First-principles data

Crystal	Space group	Case	Functional	Remark	Work function [eV]
CaPd2As2	-	(100) film, about 9 Å thick (on the ordered crystal's own axes)	PBEsol	-	4.2
AlBP2	C2/m	(100) surface, 11.8 Å film	r2SCAN	-	5.3
(100)-oriented ordered W0.5Mo0.5N surface	#58	film 9.9 angstroms in thickness	PBEsol	-	4.3
(11-20)-oriented CaGa2 surface	#194	film 4.5 angstroms in thickness	r2SCAN	doubtful	3.4